Calculations on Co dopant at the coincidence-matched Ru(0001)–Ti(0001) heterointerface (one solute atom per 1.01 nm², matched at 16:13 surface cells, rotated by 13.9°, Ti strained by 2.2% and 2.2%) with r²SCAN (remark: not checked against measurements; an idealized interface, with no sites tried inside the Ti; the conductor would break within itself first) yield a free-surface segregation energy from a substitutional site in bulk Ru (negative if bound) (solute on the Ti fracture surface) of -0.34 eV.